First-principles data

## monoclinic Cd3Zn4O7 [Cm], neutral cadmium vacancy (site 1 of 3), 28-atom cell
AM05 results
remark: doubtful: the moment doesn't fit the electron count, so bands are partly filled on this k-mesh
M_tot per cell: 1.838 μB
highest spin magnetic moment among all atomic sites: 0.324 μB